Crystal	Case	Functional	Remark	Thermochemical threshold at 0 K [eV]
gas-phase dissociative electron attachment e⁻ + allyl → C2H3⁻ + CH2	parent molecule: allyl radical	B2GP-PLYP-D3(BJ)//ωB97X-D3(BJ)	not checked against measurements	4.66